Yb2O2S [P-3m1, no. 164] by r²SCAN -> net magnetic moment μ 0.00 μ_B/atom
Na2CrPa2Se6 [P-1, no. 2] by r2SCAN+rVV10 shifted to the HSE06 gap -> long-wavelength index of refraction 2.38, high-frequency relative permittivity 5.64, index of refraction at 589 nm 2.41, long-wavelength refractive-index anisotropy 0.311, birefringence (λ = 589 nm) 0.407, direct absorption onset at α = 1 μm⁻¹ 1.98 eV
MnPd8Cu2 [C2/m, no. 12] by r²SCAN -> Mn 3d orbital occupancy per atom 5.4, centroid of the occupied Mn 3d PDOS (EF = 0) -2.87 eV, Pd 4d orbital occupancy per atom 9.4, centroid of the occupied Pd 4d PDOS (EF = 0) -2.58 eV, Cu 3d orbital occupancy per atom 9.8, centroid of the occupied Cu 3d PDOS (EF = 0) -2.02 eV
YZr2Ir3 [P4/mmm, no. 123] by r²SCAN -> L* (CIELAB colour) 74, a* (CIELAB colour) 1, CIELAB b* 7, chroma (C*ab) 7
BaZrSe3 [C2221, no. 20] by r2SCAN+rVV10 -> ΔEf -1.89 eV/atom
SrCu2GeSi [I4mm, no. 107] by r²SCAN -> closest Cu–Si contact distance 2.41 Å, closest Cu–Ge contact distance 2.48 Å, closest Sr–Ge contact distance 3.22 Å
FrPtAtO6 [P312, no. 149] by r²SCAN -> in-plane (ab) electron effective mass 4.7 m_0, electron effective mass along c 1.7 m_0
La2PdGa7 [P-4m2, no. 115] by r²SCAN -> magnitude of the Pd quadrupole coupling constant 60.9 MHz, highest nuclear quadrupole resonance frequency of palladium 18.3 MHz